Simulation summary

compound, symmetry, theory, result
tetragonal PbSe2, I4/mcm, HSE, ε_∞ 14.3; refractive index 3.78; birefringence Δn 0.356; reflectance R (hν < E_g) 0.339; electronic dipole polarizability 15.6 Å³ per formula unit
cubic HfSr6O8, Fm-3m, r²SCAN, ε_∞ 3.36; lattice contribution to the permittivity ε_latt 9.99; refractive index 1.83; birefringence Δn 0.000; reflectance R (hν < E_g) 0.087; electronic dipole polarizability 27.4 Å³ per formula unit
Se2S, P21, HSE, ε_∞ 6.83; refractive index 2.61; birefringence Δn 0.966; reflectance R (hν < E_g) 0.199; electronic dipole polarizability 12.7 Å³ per formula unit
tetragonal VCa2O4, I-42d, HSE, ε_∞ 3.17; refractive index 1.78; birefringence Δn 0.081; reflectance R (hν < E_g) 0.079; electronic dipole polarizability 10.4 Å³ per formula unit
tetragonal Al2CuAsSe2, I-4m2, r²SCAN, ε_∞ 7.35; lattice contribution to the permittivity ε_latt 2.02; refractive index 2.71; birefringence Δn 0.048; reflectance R (hν < E_g) 0.213; electronic dipole polarizability 21.4 Å³ per formula unit
Sr2CoTeO6, P21/c, r2SCAN+U and HSE06, ε_∞ 3.78; lattice contribution to the permittivity ε_latt 10.9; refractive index 1.95; birefringence Δn 0.007; reflectance R (hν < E_g) 0.103; electronic dipole polarizability 14.5 Å³ per formula unit
rhombohedral Ba7BiB6O18, R-3, HSE, ε_∞ 3.48; refractive index 1.86; birefringence Δn 0.032; reflectance R (hν < E_g) 0.091; electronic dipole polarizability 52.8 Å³ per formula unit
monoclinic Ru2BaO8, C2/m, HSE, ε_∞ 3.28; refractive index 1.81; birefringence Δn 0.080; reflectance R (hν < E_g) 0.083; electronic dipole polarizability 18.6 Å³ per formula unit